DFT results

Compound  Symmetry  Theory  Net magnetic moment [μB per atom]
FeCo3Ni4  R3m  r2SCAN  1.41